Simulation summary

At the PBE+D3(BJ) level, a free-standing 2D crystal of Bi2InSbTe6 (remark: doubtful) shows an E_vac − E_CBM of 4.87 eV.